First-principles data

crystal  case  functional  remark  minimum S-Al distance between adsorbate S and surface Al [Å]  minimum H-bond length, adsorbate S-H···O (H···acceptor distance) [Å]  largest change in d(S–H) from the free to the adsorbed molecule [Å]
EtSH adsorbed on bare α-Al2O3(1-102)  associative (non-dissociative) adsorption at 0.82 nm⁻²  r2SCAN+rVV10  at best metastable, as a reacted form is lower in r2SCAN+rVV10  2.44  1.75  0.051